Computed values

HSE06 (partly with r2SCAN force constants) + T-matrix and Boltzmann transport run on 4H-SiC, germanium replacing carbon (GeC), 4H, C(h) site, charge state +2, 2 unpaired electrons, free-carrier scattering neglected, defect concentration 1×10²⁰ cm⁻³, directionally averaged (remark: the same calculation in r2SCAN missed its lab check on dopants that give free carriers; the defect's scattering is probably a little low; leaves out scattering by the defect's spin or reorientation; rough, as its electronic state depends on the k-points; the force constants are rough) finished: phonon thermal conductivity at 300 K with defect-induced force-constant changes but no mass difference = 87.4 W/mK